Simulation summary

DFT (PBE) predicts that a Sb-on-P substitution (Sb_P) (3-fold site) in MoNiP (space group No. 189) (on 1 of 9 sublattice sites) has an a-axis lattice constant of 5.921 angstrom, a c-axis length of 3.792 angstrom, a ⟨dNN⟩ (dopant site, 3-fold coordination) of 2.410 angstrom and a volumetric strain based on volume per atom of 3.440 %.